Compound  Theory  Remark  Result
amorphous Ge20As8S72  r²SCAN+rVV10  a learned potential made the glass  mass density (ρ) 2.586 g/cm3; elastic modulus 12.3 GPa; ⟨CN⟩ 2.48; average bond distance 2.216 Å; formation energy E_f -0.173 eV per atom
amorphous Si0.39Sr0.39Mg0.22O0.96N0.29  a learned potential  -  mass density (ρ) 3.598 g/cm3; number of atoms per unit volume 69.69 atoms/nm³; average cation coordination 5.245
amorphous W66Al29P5  r²SCAN  a learned potential made the glass  mass density (ρ) 13.78 g/cm3; ⟨CN⟩ 12.3; average bond distance 2.812 Å; formation energy E_f 0.173 eV per atom
Fe61Nb6B33 glass (at.%)  r²SCAN  a learned potential made the glass  mass density (ρ) 7.180 g/cm3; ⟨CN⟩ 11.8; average bond distance 2.418 Å; formation energy E_f -0.0500 eV per atom
amorphous (Ga2O3)0.333(SnO2)0.387(ZnO)0.28  r²SCAN+rVV10  a learned potential made the glass  mass density (ρ) 5.849 g/cm3; elastic modulus 120 GPa; average cation CN 5.01; average bond distance 1.976 Å; formation energy E_f -1.85 eV per atom
amorphous Al36Si29Ge25Li10 oxide  r²SCAN+rVV10  a learned potential made the glass  mass density (ρ) 2.961 g/cm3; elastic modulus 76.0 GPa; average cation CN 4.16; average bond distance 1.758 Å; formation energy E_f -2.65 eV per atom
amorphous Al0.93Hf0.07O1.19N0.23  r²SCAN+rVV10  a learned potential made the glass  mass density (ρ) 3.791 g/cm3; elastic modulus 172 GPa; average cation CN 4.55; average bond distance 1.849 Å; formation energy E_f -2.92 eV per atom
amorphous As20Te23Se57 (at.%)  r²SCAN+rVV10  a learned potential made the glass  mass density (ρ) 4.788 g/cm3; elastic modulus 16.6 GPa; ⟨CN⟩ 2.26; average bond distance 2.510 Å; formation energy E_f 0.0378 eV per atom